When N on the B site in gadolinium ruthenium boride GdRu3B2 (P6/mmm) (1 in 12) is calculated with MACE-MPA-0 (machine-learned potential), the energy of substitution is 0.7 eV.

When Sb on the Si site (site 1 of 3) in cobalt molybdenum silicide Co2MoSi3 (R3m) (1 in 12) is calculated with PET-MAD-S 1.6 (machine-learned potential), the energy of substitution is 1.6 eV.